Relaxed structures from a DFT study of an ordered monolayer of the phosphonic acid C6H2F5O3P (R-PO(OH)2 → RPO3H* + H*, R = pentafluorophenyl, H* on a surface anion) on bare AlN(10-10)

They can include metastable forms, forms that only their symmetry keeps from distorting, and reference structures, such as a clean host or a free molecule. Many lattices were held, and may come from another functional. Learned potentials proposed many of the starting structures, and made any amorphous part.

A slab (24 Al, 12 C, 10 F, 4 H, 24 N, 6 O and 2 P atoms), relaxed in rev-vdW-DF2 with the first 24 atoms held:
82
Lattice="8.2133 4.3864 0 -2.3426 4.3864 0 0 0 36" pbc="T T F"
N 0.482 2.393 1
N 3.22 3.856 1
N 5.958 5.318 1
Al 1.306 0.851 1.201
Al 4.044 2.313 1.201
Al 6.782 3.775 1.201
Al -1.162 2.178 1.763
Al 1.576 3.64 1.763
N -2.057 3.853 1.84
Al 4.313 5.102 1.763
N 0.681 5.315 1.84
N 3.419 6.777 1.84
N -0.898 1.683 3.64
N 1.839 3.146 3.64
N 4.577 4.608 3.64
Al -0.01 0.019 3.68
Al 2.728 1.481 3.68
Al 5.466 2.944 3.68
Al 0.197 2.927 4.512
Al 2.935 4.389 4.512
N -0.699 4.605 4.535
Al 5.672 5.851 4.512
N 2.039 6.067 4.535
N 4.776 7.529 4.535
Al 1.363 0.746 6.342
N 0.461 2.416 6.326
Al 6.834 3.663 6.346
N 3.211 3.883 6.34
N 5.948 5.342 6.33
Al 4.105 2.202 6.354
Al 1.551 3.675 7.209
N -2.072 3.879 7.248
Al 4.307 5.134 7.237
N 0.656 5.343 7.241
Al 7.035 6.587 7.231
N 3.411 6.805 7.253
N -0.898 1.684 9.047
N 1.76 3.085 8.997
Al 8.196 4.411 9.03
N 4.7 4.63 9.04
Al 0.457 5.872 9.073
Al 3.087 7.244 9.092
H 2.218 3.883 9.483
H 3.787 4.685 9.533
Al 0.154 2.926 9.938
N -0.704 4.595 9.899
N 2.047 6.01 9.906
N 4.803 7.512 9.908
Al 5.724 5.884 10.002
H -0.863 4.897 10.875
H 4.606 7.795 10.883
O 0.374 2.473 11.651
O 6.104 5.511 11.748
Al 2.063 6.061 11.739
O 3.681 5.2 12.017
O 2.818 2.57 12.103
O 5.302 3.22 12.231
P 5.014 4.69 12.493
P 1.472 3.081 12.559
O 1.31 4.594 12.607
F -1.406 4.631 13.35
C 1.273 2.43 14.234
F 5.134 7.208 14.202
C 5.016 4.85 14.306
C 1.108 1.054 14.418
F 4.636 2.49 14.626
C 5.031 6.089 14.951
C 4.763 3.742 15.126
F 1.709 4.521 15.319
C 1.515 3.183 15.385
C -1.155 4.856 15.676
F -1.146 3.513 15.812
C 4.871 6.222 16.329
C 4.602 3.845 16.505
C 1.534 2.629 16.662
C 1.375 1.257 16.81
F 4.859 7.431 16.932
C 4.667 5.09 17.115
F 4.412 2.735 17.25
F 1.698 3.42 17.741
F -0.904 5.072 18.022
F 4.52 5.209 18.441

A slab (24 Al, 12 C, 10 F, 4 H, 24 N, 6 O and 2 P atoms), relaxed in rev-vdW-DF2 with the first 24 atoms held:
82
Lattice="8.2133 4.3864 0 -2.3426 4.3864 0 0 0 36" pbc="T T F"
N 0.482 2.393 1
N 3.22 3.856 1
N 5.958 5.318 1
Al 1.306 0.851 1.201
Al 4.044 2.313 1.201
Al 6.782 3.775 1.201
Al -1.162 2.178 1.763
Al 1.576 3.64 1.763
N -2.057 3.853 1.84
Al 4.313 5.102 1.763
N 0.681 5.315 1.84
N 3.419 6.777 1.84
N -0.898 1.683 3.64
N 1.839 3.146 3.64
N 4.577 4.608 3.64
Al -0.01 0.019 3.68
Al 2.728 1.481 3.68
Al 5.466 2.944 3.68
Al 0.197 2.927 4.512
Al 2.935 4.389 4.512
N -0.699 4.605 4.535
Al 5.672 5.851 4.512
N 2.039 6.067 4.535
N 4.776 7.529 4.535
Al 1.364 0.747 6.34
Al 4.102 2.204 6.348
N 0.454 2.414 6.339
Al 6.842 3.667 6.341
N 3.202 3.879 6.335
N 5.956 5.346 6.336
Al 1.546 3.674 7.214
N -2.065 3.884 7.244
Al 4.302 5.137 7.212
N 0.656 5.345 7.243
N 3.412 6.804 7.227
Al 7.033 6.585 7.269
Al -0.011 0.02 9.027
N 1.747 3.087 9.013
N 4.682 4.617 8.994
Al 0.449 5.875 9.066
N 7.308 6.061 9.123
Al 3.111 7.266 9.054
H 2.216 3.882 9.489
H 3.777 4.625 9.496
N 4.81 7.49 9.844
N -0.707 4.609 9.906
N 2.049 6.064 9.882
Al 0.153 2.944 9.996
Al 5.661 5.838 10.028
H 4.835 7.809 10.841
H -0.898 4.878 10.887
Al 2.065 6.073 11.676
O 0.498 2.769 11.753
O 5.513 5.416 11.766
O 2.412 4.394 12.204
O 2.761 1.899 12.34
O 5.322 2.998 12.383
O 7.61 4.162 12.406
P 1.779 3.045 12.562
P 6.142 4.287 12.653
F -0.607 4.253 13.973
F 3.729 5.629 14.188
C 1.425 3.09 14.33
C 5.831 4.542 14.446
C 0.273 3.707 14.828
F 3.544 2.112 14.9
C 4.663 5.077 14.988
F 5.464 7.688 14.985
C 2.364 2.661 15.276
C 6.709 3.977 15.384
C 0.041 3.843 16.195
C 4.382 5.087 16.351
C 2.149 2.781 16.645
F -1.043 4.499 16.656
C 6.465 3.988 16.758
F 3.226 5.622 16.807
C 0.976 3.367 17.108
C 5.294 4.551 17.25
F 3.065 2.33 17.524
F 4.966 7.762 17.616
F 0.763 3.503 18.424
F 5.033 4.548 18.566

A slab (24 Al, 12 C, 10 F, 4 H, 24 N, 6 O and 2 P atoms), relaxed in rev-vdW-DF2 with the first 24 atoms held:
82
Lattice="-7.8182 1.4622 0 -0.3952 -5.8486 0 0 0 36" pbc="T T F"
N -2.651 -4.917 1
N -7.731 -1.993 1
N -4.993 -0.531 1
Al -6.907 -3.536 1.201
Al -4.17 -2.074 1.201
Al -1.432 -0.612 1.201
Al -1.557 -3.671 1.763
N -5.19 -3.458 1.84
N -2.452 -1.996 1.84
Al -6.638 -0.746 1.763
Al -3.9 0.716 1.763
N -7.532 0.928 1.84
N -1.293 -4.165 3.64
N -6.374 -1.241 3.64
N -3.636 0.221 3.64
Al -0.405 -5.829 3.68
Al -5.485 -2.905 3.68
Al -2.747 -1.443 3.68
Al -2.936 -4.384 4.512
N -6.57 -4.168 4.535
Al -0.198 -2.921 4.512
N -3.832 -2.706 4.535
N -1.094 -1.244 4.535
Al -5.279 0.003 4.512
N -2.664 -4.888 6.343
Al -6.852 -3.645 6.34
Al -4.109 -2.183 6.341
N -7.749 -1.97 6.325
Al -1.374 -0.715 6.34
N -5.003 -0.505 6.337
Al -1.565 -3.642 7.249
N -5.201 -3.44 7.231
N -2.465 -1.96 7.245
Al -6.659 -0.723 7.224
N -7.552 0.959 7.248
Al -4.304 -5.112 7.254
Al -5.49 -2.907 9.014
Al -2.736 -1.42 9.042
N -6.392 -1.257 9.007
Al -0.417 -5.827 9.051
N -1.284 -4.156 9.064
N -3.632 0.239 9.097
N -3.827 -2.692 9.846
N -6.56 -4.202 9.856
N -1.08 -1.262 9.904
Al -5.309 -0.028 9.929
Al -2.923 -4.335 9.973
Al -8.009 -1.453 9.976
H -3.959 -2.444 10.846
H -6.616 -3.921 10.854
H -1.359 -1.055 10.9
O -5.432 -0.564 11.612
O -2.578 -4.442 11.702
O -7.606 -1.788 11.688
O -5.454 -3.034 12.174
P -6.183 -1.723 12.319
O -2.521 -1.011 12.277
P -2.633 0.386 12.797
H -4.852 -4.189 12.937
F -7.913 -4.429 13.014
O -4.417 -5.024 13.34
F -0.841 -2.442 14.135
C -6.301 -1.396 14.097
C -0.645 -5.547 14.211
C -2.006 -5.255 14.284
F -3.981 -1.933 14.337
C -7.484 -1.116 14.785
C -5.154 -1.578 14.891
F -6.316 -4.341 15.21
C -7.634 -4.085 15.322
C -2.507 -4.956 15.561
F -3.795 -4.635 15.794
C -7.52 -0.986 16.174
C -5.162 -1.434 16.273
C -8.173 -3.824 16.58
C -1.703 -4.99 16.702
F -0.873 -2.191 16.801
C -6.356 -1.129 16.923
F -4.03 -1.606 16.98
F -7.377 -3.861 17.666
F -2.227 -4.727 17.911
F -6.391 -0.998 18.256

A slab (32 Al, 12 C, 10 F, 4 H, 32 N, 6 O and 2 P atoms), relaxed in rev-vdW-DF2 with the first 32 atoms held:
98
Lattice="-10.556 0 0 -0.3952 -5.8486 0 0 0 36" pbc="T T F"
N -2.651 -4.917 1
N -10.469 -3.455 1
N -7.731 -1.993 1
N -4.994 -0.531 1
Al -9.645 -4.998 1.201
Al -6.907 -3.536 1.201
Al -4.17 -2.074 1.201
Al -1.432 -0.612 1.201
Al -4.295 -5.133 1.763
N -7.927 -4.92 1.84
Al -1.557 -3.671 1.763
N -5.19 -3.458 1.84
Al -9.376 -2.209 1.763
N -2.452 -1.996 1.84
Al -6.638 -0.747 1.763
N -10.27 -0.534 1.84
N -4.031 -5.627 3.64
N -1.293 -4.165 3.64
N -9.112 -2.703 3.64
N -6.374 -1.241 3.64
Al -0.405 -5.829 3.68
Al -8.223 -4.367 3.68
Al -5.485 -2.905 3.68
Al -2.747 -1.443 3.68
Al -5.674 -5.846 4.512
N -9.308 -5.63 4.535
Al -2.936 -4.384 4.512
N -6.57 -4.168 4.535
Al -0.198 -2.921 4.512
N -3.832 -2.706 4.535
Al -8.017 -1.459 4.512
N -1.094 -1.244 4.535
Al -9.587 -5.105 6.343
N -2.662 -4.89 6.332
Al -6.851 -3.643 6.343
N -10.486 -3.431 6.332
Al -4.112 -2.18 6.343
N -7.742 -1.966 6.332
Al -1.376 -0.719 6.343
N -5.011 -0.507 6.332
Al -4.312 -5.102 7.223
N -7.937 -4.902 7.243
Al -9.393 -2.177 7.223
N -2.462 -1.978 7.244
Al -1.566 -3.655 7.254
N -5.21 -3.421 7.257
Al -6.646 -0.731 7.254
N -10.291 -0.496 7.257
N -4.034 -5.622 9.002
Al -8.228 -4.358 9.028
N -9.115 -2.697 9.001
Al -2.753 -1.434 9.028
Al -0.409 -5.823 9.065
N -1.296 -4.162 9.089
Al -5.489 -2.9 9.064
N -6.375 -1.238 9.089
N -9.293 -5.641 9.898
N -6.57 -4.187 9.898
N -3.818 -2.717 9.898
N -1.094 -1.262 9.899
Al -5.653 -5.835 9.957
Al -2.957 -4.395 9.956
Al -10.733 -2.911 9.955
Al -8.037 -1.471 9.956
H -9.377 -5.361 10.896
H -6.758 -3.962 10.896
H -3.906 -2.438 10.896
H -1.282 -1.037 10.896
O -2.952 -4.953 11.62
O -10.273 -3.232 11.618
O -8.033 -2.026 11.62
O -4.797 -0.306 11.62
P -8.915 -3.071 12.403
P -3.442 -0.144 12.407
O -8.217 -4.368 12.611
F -5.241 -3.364 12.553
O -2.745 -1.441 12.624
F -10.323 -0.445 12.563
C -4.969 -3.87 13.784
C -10.056 -0.96 13.791
C -4.314 -5.1 13.907
C -9.395 -2.187 13.907
F -0.936 -4.886 14.736
F -5.992 -1.932 14.716
C -5.364 -3.116 14.879
C -10.462 -0.22 14.891
C -4.07 -5.554 15.207
C -9.154 -2.651 15.203
F -8.521 -3.828 15.419
F -3.05 -0.884 15.431
C -5.103 -3.595 16.162
C -10.207 -0.71 16.171
C -4.455 -4.818 16.327
C -9.551 -1.93 16.328
F -5.479 -2.877 17.233
F -0.04 -0.006 17.247
F -4.206 -5.282 17.567
F -9.304 -2.404 17.565

A slab (32 Al, 12 C, 10 F, 4 H, 32 N, 6 O and 2 P atoms), relaxed in rev-vdW-DF2 with the first 32 atoms held:
98
Lattice="5.4756 2.9243 0 -4.6853 8.7729 0 0 0 36" pbc="T T F"
N 0.482 2.393 1
N 3.22 3.856 1
N -1.861 6.78 1
N 0.877 8.242 1
Al 1.306 0.851 1.201
Al 4.044 2.313 1.201
Al -1.037 5.237 1.201
Al 1.701 6.699 1.201
Al -1.162 2.178 1.763
Al 1.576 3.64 1.763
N -2.057 3.853 1.84
N 0.681 5.315 1.84
Al -3.505 6.564 1.763
Al -0.767 8.026 1.763
N -4.399 8.239 1.84
N -1.662 9.701 1.84
N -0.898 1.683 3.64
N 1.839 3.146 3.64
N -3.241 6.07 3.64
N -0.503 7.532 3.64
Al -0.01 0.019 3.68
Al 2.728 1.481 3.68
Al -2.352 4.406 3.68
Al 0.386 5.868 3.68
Al 0.197 2.927 4.512
Al 2.935 4.389 4.512
N -0.699 4.605 4.535
N 2.039 6.067 4.535
Al -2.146 7.314 4.512
Al 0.592 8.776 4.512
N -3.042 8.991 4.535
N -0.304 10.453 4.535
Al 1.358 0.74 6.343
Al 4.107 2.208 6.343
N 0.46 2.414 6.333
N 3.215 3.886 6.332
Al -0.984 5.127 6.343
Al 1.764 6.594 6.343
N -1.883 6.8 6.333
N 0.873 8.272 6.332
Al 1.564 3.662 7.216
N 0.669 5.338 7.228
Al -0.779 8.049 7.216
N -1.674 9.725 7.227
Al -1.175 2.201 7.261
N -2.073 3.883 7.27
Al -3.518 6.588 7.261
N -4.416 8.27 7.27
Al 2.727 1.484 9.015
N 1.842 3.144 8.999
Al 0.384 5.871 9.015
N -0.501 7.53 8.998
Al -0.014 0.029 9.076
N -0.903 1.691 9.093
Al -2.357 4.416 9.076
N -3.246 6.078 9.093
Al 0.221 2.943 9.95
N -0.685 4.594 9.893
N 2.041 6.049 9.895
N -3.027 8.98 9.892
N -0.301 10.434 9.895
Al 2.909 4.377 9.954
Al -2.121 7.329 9.951
Al 0.567 8.763 9.953
H -0.705 4.893 10.892
H 1.804 6.235 10.894
H -3.045 9.28 10.892
H -0.539 10.62 10.893
O 0.657 2.658 11.626
O 2.912 3.853 11.633
O -1.684 7.041 11.626
O 0.57 8.235 11.632
P 2.051 2.757 12.354
O 0.399 5.818 12.386
P -0.292 7.144 12.359
O -1.942 10.204 12.369
F 0.6 9.811 13.84
F 2.945 5.41 13.856
C 1.639 3.396 13.987
C -0.711 7.801 13.985
F 0.307 1.445 14.316
F -2.05 5.856 14.33
C 2.04 4.638 14.493
C -0.313 9.049 14.478
C 0.718 2.662 14.746
C -1.641 7.079 14.746
C -0.859 9.576 15.647
C 1.507 5.146 15.676
C 0.18 3.144 15.934
C -2.192 7.58 15.919
F 1.876 6.365 16.123
F -0.494 10.802 16.078
C 0.571 4.402 16.391
C -1.806 8.846 16.362
F -0.711 2.414 16.635
F -3.094 6.863 16.619
F 0.047 4.896 17.528
F -2.343 9.359 17.483

A slab (32 Al, 12 C, 10 F, 4 H, 32 N, 6 O and 2 P atoms), relaxed in rev-vdW-DF2 with the first 32 atoms held:
98
Lattice="-7.8182 1.4622 0 -3.1329 -7.3107 0 0 0 36" pbc="T T F"
N -5.389 -6.379 1
N -2.651 -4.917 1
N -7.731 -1.993 1
N -4.993 -0.531 1
Al -9.645 -4.998 1.201
Al -6.907 -3.536 1.201
Al -4.17 -2.074 1.201
Al -1.432 -0.611 1.201
Al -4.295 -5.133 1.763
N -7.927 -4.92 1.84
N -5.19 -3.458 1.84
Al -9.375 -2.209 1.763
N -2.452 -1.996 1.84
Al -6.638 -0.746 1.763
Al -3.9 0.716 1.763
N -7.532 0.928 1.84
N -4.031 -5.627 3.64
N -9.112 -2.703 3.64
N -6.374 -1.241 3.64
N -3.636 0.221 3.64
Al -3.142 -7.291 3.68
Al -8.223 -4.367 3.68
Al -5.485 -2.905 3.68
Al -2.747 -1.443 3.68
Al -5.674 -5.846 4.512
N -9.308 -5.63 4.535
Al -2.936 -4.384 4.512
N -6.57 -4.168 4.535
N -3.832 -2.706 4.535
Al -8.016 -1.459 4.512
N -1.094 -1.244 4.535
Al -5.279 0.003 4.512
N -5.411 -6.359 6.333
Al -9.582 -5.103 6.343
N -2.655 -4.888 6.332
Al -6.855 -3.647 6.343
Al -4.107 -2.179 6.343
N -7.754 -1.973 6.333
Al -1.379 -0.723 6.343
N -4.998 -0.501 6.332
Al -4.306 -5.111 7.216
N -5.202 -3.435 7.228
Al -6.649 -0.725 7.216
N -7.544 0.951 7.228
Al -7.045 -6.573 7.261
N -7.944 -4.89 7.27
Al -1.57 -3.648 7.261
N -2.468 -1.966 7.27
Al -3.143 -7.29 9.015
N -4.028 -5.63 8.998
Al -5.486 -2.903 9.015
N -6.371 -1.244 8.998
Al -8.227 -4.359 9.076
N -9.116 -2.697 9.093
Al -2.752 -1.435 9.076
N -3.64 0.227 9.093
N -9.305 -5.651 9.896
N -6.555 -4.181 9.893
N -3.829 -2.726 9.895
N -1.08 -1.256 9.893
Al -5.648 -5.832 9.95
Al -2.961 -4.398 9.954
Al -7.991 -1.445 9.951
Al -5.304 -0.012 9.954
H -9.541 -5.464 10.894
H -6.575 -3.881 10.892
H -4.066 -2.54 10.894
H -1.1 -0.957 10.892
O -5.21 -6.121 11.626
O -2.955 -4.928 11.631
O -7.555 -1.734 11.626
O -5.299 -0.543 11.631
P -3.818 -6.019 12.356
O -5.472 -2.961 12.379
P -6.162 -1.634 12.356
O -7.812 1.427 12.38
F -8.398 -6.283 13.838
F -2.923 -3.355 13.835
C -4.231 -5.366 13.984
C -6.574 -0.983 13.985
F -7.912 -2.927 14.331
F -2.434 0 14.332
C -3.832 -4.118 14.476
C -6.174 0.265 14.479
C -5.156 -6.089 14.748
C -7.501 -1.705 14.749
C -4.374 -3.592 15.647
C -6.714 0.789 15.651
C -5.703 -5.59 15.925
C -8.046 -1.207 15.926
F -9.48 -5.297 16.083
F -4.009 -2.366 16.077
C -5.317 -4.324 16.366
C -7.657 0.057 16.37
F -6.601 -6.309 16.628
F -8.944 -1.927 16.629
F -5.85 -3.811 17.49
F -8.187 0.568 17.496

A slab (32 Al, 12 C, 10 F, 4 H, 32 N, 6 O and 2 P atoms), relaxed in rev-vdW-DF2 with the first 32 atoms held:
98
Lattice="5.4756 2.9243 0 -4.6853 8.7729 0 0 0 36" pbc="T T F"
N 0.482 2.393 1
N 3.22 3.856 1
N -1.861 6.78 1
N 0.877 8.242 1
Al 1.306 0.851 1.201
Al 4.044 2.313 1.201
Al -1.037 5.237 1.201
Al 1.701 6.699 1.201
Al -1.162 2.178 1.763
Al 1.576 3.64 1.763
N -2.057 3.853 1.84
N 0.681 5.315 1.84
Al -3.505 6.564 1.763
Al -0.767 8.026 1.763
N -4.399 8.239 1.84
N -1.662 9.701 1.84
N -0.898 1.683 3.64
N 1.839 3.146 3.64
N -3.241 6.07 3.64
N -0.503 7.532 3.64
Al -0.01 0.019 3.68
Al 2.728 1.481 3.68
Al -2.352 4.406 3.68
Al 0.386 5.868 3.68
Al 0.197 2.927 4.512
Al 2.935 4.389 4.512
N -0.699 4.605 4.535
N 2.039 6.067 4.535
Al -2.146 7.314 4.512
Al 0.592 8.776 4.512
N -3.042 8.991 4.535
N -0.304 10.453 4.535
Al 1.363 0.742 6.343
Al 4.102 2.205 6.344
N 0.472 2.42 6.332
N 3.203 3.879 6.332
Al -0.979 5.13 6.343
Al 1.758 6.591 6.343
N -1.877 6.803 6.332
N 0.866 8.268 6.332
Al -1.178 2.208 7.223
N 0.672 5.332 7.243
Al -0.783 8.057 7.223
N -4.409 8.256 7.243
Al 1.568 3.654 7.255
N -2.077 3.89 7.257
Al -3.513 6.578 7.255
N -1.681 9.738 7.257
Al -0.013 0.027 9.028
N -0.899 1.688 9.002
Al 0.382 5.875 9.028
N -0.505 7.536 9.002
Al 2.725 1.486 9.066
N 1.838 3.147 9.089
Al -2.355 4.411 9.066
N 2.232 8.995 9.089
N -0.684 4.594 9.897
N 2.04 6.047 9.9
N -3.04 8.972 9.899
N -0.289 10.442 9.898
Al 0.176 2.916 9.958
Al 2.957 4.398 9.956
Al -2.125 7.322 9.954
Al 0.57 8.763 9.959
H -0.766 4.875 10.895
H 1.85 6.27 10.897
H -3.23 9.193 10.897
H -0.371 10.724 10.895
O 0.176 2.369 11.625
O 3.421 4.072 11.616
O -1.666 6.996 11.616
O 0.568 8.211 11.626
P -0.698 1.313 12.402
P -0.309 7.156 12.401
O 0.011 0.02 12.602
O 0.396 5.862 12.6
F 3.366 6.862 12.591
F -1.696 9.795 12.594
C 3.609 6.319 13.812
C -1.46 9.246 13.814
C 4.281 5.095 13.914
C -0.807 8.013 13.914
F 2.164 2.372 14.784
F 2.519 8.203 14.778
C 3.163 7.023 14.92
C -1.895 9.956 14.923
C 4.493 4.601 15.203
C -0.611 7.508 15.202
F 5.138 3.43 15.407
F 0.007 6.322 15.404
C 3.384 6.499 16.192
C -1.687 9.424 16.194
C 4.051 5.284 16.335
C -1.043 8.196 16.336
F 2.95 7.164 17.276
F -2.113 10.093 17.278
F 4.261 4.773 17.564
F -0.846 7.679 17.564

A slab (40 Al, 12 C, 10 F, 4 H, 40 N, 6 O and 2 P atoms), relaxed in rev-vdW-DF2 with the first 40 atoms held:
114
Lattice="-13.2937 -1.4621 0 -0.3952 -5.8486 0 0 0 36" pbc="T T F"
N -5.389 -6.379 1
N -13.207 -4.917 1
N -2.651 -4.917 1
N -10.469 -3.455 1
N -7.731 -1.993 1
Al -12.383 -6.46 1.201
Al -9.645 -4.998 1.201
Al -6.907 -3.536 1.201
Al -4.17 -2.074 1.201
Al -1.432 -0.612 1.201
N -10.665 -6.383 1.84
Al -4.295 -5.133 1.763
N -7.927 -4.92 1.84
Al -12.113 -3.671 1.763
Al -1.557 -3.671 1.763
N -5.19 -3.458 1.84
Al -9.376 -2.209 1.763
N -13.008 -1.996 1.84
N -2.452 -1.996 1.84
Al -6.638 -0.747 1.763
N -4.031 -5.627 3.64
N -11.849 -4.165 3.64
N -1.293 -4.165 3.64
N -9.112 -2.703 3.64
N -6.374 -1.241 3.64
Al -10.961 -5.829 3.68
Al -0.405 -5.829 3.68
Al -8.223 -4.367 3.68
Al -5.485 -2.905 3.68
Al -2.747 -1.443 3.68
N -12.045 -7.092 4.535
Al -5.674 -5.846 4.512
N -9.308 -5.63 4.535
Al -2.936 -4.384 4.512
N -6.57 -4.168 4.535
Al -10.754 -2.921 4.512
Al -0.198 -2.921 4.512
N -3.832 -2.706 4.535
Al -8.017 -1.459 4.512
N -1.094 -1.244 4.535
Al -12.328 -6.559 6.342
N -5.41 -6.355 6.331
Al -9.58 -5.107 6.342
N -2.661 -4.903 6.329
Al -6.849 -3.648 6.343
N -10.479 -3.434 6.326
Al -4.116 -2.18 6.343
N -7.739 -1.968 6.33
N -13.225 -4.883 6.352
Al -1.371 -0.733 6.358
N -10.679 -6.351 7.242
Al -4.309 -5.112 7.229
Al -1.594 -3.654 7.24
Al -12.117 -3.629 7.228
N -5.209 -3.429 7.245
Al -9.386 -2.181 7.213
N -2.481 -1.981 7.243
N -7.938 -4.903 7.252
N -13.004 -1.953 7.252
Al -6.645 -0.732 7.253
Al -10.954 -5.847 9.039
N -4.04 -5.623 9.007
Al -8.226 -4.355 9.041
Al -5.473 -2.91 9.047
N -9.117 -2.697 8.994
N -11.829 -4.177 9.073
N -1.306 -4.185 9.087
Al -2.727 -1.427 9.076
N -6.374 -1.247 9.085
Al -0.034 -0.006 9.089
Al -0.274 -2.796 9.708
N -12.032 -7.108 9.915
N -9.298 -5.644 9.893
N -6.567 -4.18 9.898
Al -10.725 -2.923 9.944
N -3.82 -2.732 9.9
Al -8.027 -1.478 9.949
N -1.094 -1.248 9.865
Al -5.655 -5.844 9.95
Al -2.957 -4.43 9.994
H -12.091 -6.859 10.921
H -9.471 -5.385 10.883
H -6.679 -3.894 10.89
H -3.983 -2.454 10.886
O -5.205 -6.16 11.625
O -10.281 -3.273 11.619
O -8.057 -2.07 11.615
O -3.009 -4.912 11.694
P -9.394 -2.24 12.441
P -4.358 -5.131 12.485
F -8.023 -4.902 12.502
F -2.518 -1.925 12.556
O -10.499 -6.806 12.699
O -5.088 -3.873 12.794
C -8.257 -4.411 13.747
C -2.889 -1.501 13.79
C -3.911 -6.11 13.944
C -8.884 -3.171 13.902
F -7.25 -6.381 14.627
F -2.013 -3.535 14.661
C -7.849 -5.186 14.821
C -2.611 -2.341 14.86
C -9.074 -2.721 15.213
C -4.236 -5.732 15.251
F -4.838 -4.549 15.513
F -9.651 -1.528 15.467
C -8.061 -4.716 16.116
C -2.956 -1.938 16.148
C -8.67 -3.478 16.313
C -3.564 -0.701 16.346
F -7.674 -5.456 17.168
F -2.694 -2.739 17.196
F -4.275 -6.148 17.593
F -8.872 -3.023 17.564

A slab (40 Al, 12 C, 10 F, 4 H, 40 N, 6 O and 2 P atoms), relaxed in rev-vdW-DF2 with the first 40 atoms held:
114
Lattice="-1.9475 10.235 0 -7.8182 1.4622 0 0 0 36" pbc="T T F"
N -2.256 0.931 1
N -7.336 3.856 1
N -4.598 5.318 1
N -1.861 6.78 1
N -6.941 9.704 1
Al -6.512 2.313 1.201
Al -3.774 3.775 1.201
Al -1.037 5.237 1.201
Al -6.117 8.161 1.201
Al -3.379 9.623 1.201
Al -1.162 2.178 1.763
N -4.794 2.39 1.84
N -2.057 3.852 1.84
Al -6.243 5.102 1.763
Al -3.505 6.564 1.763
N -7.137 6.777 1.84
N -4.399 8.239 1.84
Al -8.585 9.489 1.763
Al -5.847 10.951 1.763
N -9.48 11.163 1.84
N -0.898 1.683 3.64
N -5.979 4.608 3.64
N -3.241 6.07 3.64
N -8.321 8.994 3.64
N -5.583 10.456 3.64
Al -0.01 0.019 3.68
Al -5.09 2.944 3.68
Al -2.352 4.406 3.68
Al -7.433 7.33 3.68
Al -4.695 8.792 3.68
Al -2.541 1.465 4.512
N -6.175 1.681 4.535
N -3.437 3.143 4.535
Al -7.621 4.389 4.512
Al -4.884 5.851 4.512
N -8.517 6.067 4.535
Al -2.146 7.314 4.512
N -5.78 7.529 4.535
N -3.042 8.991 4.535
Al -7.226 10.238 4.512
Al -6.456 2.206 6.34
N -7.351 3.879 6.325
Al -0.979 5.135 6.342
N -4.602 5.343 6.331
N -1.883 6.805 6.332
Al -6.053 8.048 6.345
Al -3.325 9.51 6.347
N -6.949 9.723 6.327
N -2.271 0.957 6.351
Al -3.712 3.661 6.355
Al -3.93 0.737 7.232
Al -1.167 2.221 7.229
N -4.821 2.406 7.239
Al -6.249 5.126 7.219
N -7.147 6.804 7.238
Al -8.599 9.51 7.216
N -9.499 11.189 7.242
N -2.059 3.896 7.253
Al -3.515 6.575 7.263
N -4.411 8.262 7.271
Al -7.815 1.469 9.039
N -5.985 4.618 8.994
Al -7.434 7.331 9.031
N -8.317 8.995 8.995
N -0.878 1.674 9.069
Al -5.067 2.97 9.066
Al -2.383 4.391 9.093
N -3.25 6.077 9.097
Al -4.686 8.769 9.076
N -5.586 10.426 9.083
Al -2.609 1.592 9.711
N -6.161 1.666 9.884
N -3.441 3.136 9.869
Al -7.592 4.4 9.943
N -8.506 6.058 9.909
Al -2.116 7.302 9.947
N -5.776 7.5 9.92
N -3.026 8.977 9.92
Al -4.896 5.798 9.989
Al -7.25 10.225 9.952
H -6.357 1.92 10.872
H -8.628 6.346 10.899
H -5.972 7.767 10.903
H -3.032 9.241 10.928
O -7.133 3.992 11.585
O -1.624 6.988 11.615
O -7.226 9.663 11.635
O -4.975 5.311 11.671
P -8.607 9.54 12.41
P -6.234 4.911 12.523
O -9.327 10.849 12.49
O -6.98 6.067 13.079
F -3.282 4.201 13.469
C -5.625 3.729 13.752
F -5.873 8.984 13.879
C -8.259 8.766 13.991
C -4.276 3.5 14.058
F -7.887 3.144 14.21
F -2.79 7.011 14.272
C -6.572 2.956 14.44
C -6.982 8.536 14.51
C -1.53 6.798 14.714
C -3.889 2.539 14.992
F -2.587 2.349 15.278
C -6.209 1.983 15.365
C -4.858 1.775 15.639
C -6.791 7.813 15.684
C -1.363 6.062 15.879
F -9.09 11.479 15.995
F -5.548 7.574 16.144
C -7.892 7.301 16.363
F -4.49 0.842 16.537
F -2.428 5.569 16.545
F -7.714 6.589 17.49
